Computed values

Q: What does ωB97M-V//ωB97X-D3(BJ) give for F⁻ formation from gas-phase SiF by electron attachment with loss of atomic Si (remark: not checked against measurements)?
A: The thermodynamic energy threshold E_thr at 0 K is 2.80 eV.

Task: estimate the ωB97M-V//ωB97X-D3(BJ) result for dissociative ionization of gas-phase MgH(NH₂) by electron impact to give Mg(NH₂)⁺ + H + 2e⁻ (remark: not checked against measurements).
Answer: thermodynamic energy threshold E_thr at 0 K 10.09 eV